Calculated properties

Al16Sb15Te in I-43m
functional: r2SCAN
bulk modulus K: 53 GPa